Computed values

When an isolated Ru adatom at the B step of Ru(0001) (triangular microfacet) whose edge row has Si in every third site is calculated with PBEsol (remark: functionals disagree on its spin; the added element's arrangement is assumed), the first-neighbour Ru distance at the step foot is 2.47 angstrom, the atoms-in-molecules (Bader) charge at the step foot is -0.06 e and the Hirshfeld spin moment, absolute value, at the step's foot is 0.00 μB.